Compound & Case & Functional & Remark & Result \\
\hline
atomic H adsorbed on Si-terminated CoSi2(111) precovered with 0.7 iPr-dad per nm² & 1.49 nm² cell, iPr-dad: 1,4-diisopropyl-1,4-diazabutadiene & r2SCAN+rVV10//rev-vdW-DF2 & the same calculation in rev-vdW-DF2 missed its lab check on clean surfaces; the clean surface's cell may differ in width & shift in adsorption energy vs. the clean surface (positive if weaker) -0.01 eV \\
cubic gallium arsenide & hydrogen at an interstitial site complexed with silicon at the gallium position, charge +1, spin 1/2, about C3v symmetry, nucleus: H with 1 Si at 1.54 Å and 1 As at 1.86 Å, part of the defect, 1.86 Å from the atom with the most spin & hybrid DFT (HSE06) & this charge is never the stable one & ¹H Fermi contact coupling -42.0 MHz; axial component b of the ¹H hyperfine tensor (with A∥ = a + 2b) 21.8 MHz; N↑ − N↓ in the atom's Voronoi cell 0.136 electrons; PAW-sphere s spin population of the atom -0.010 electrons; N_p↑ − N_p↓ in the atom's PAW sphere 0.012 electrons \\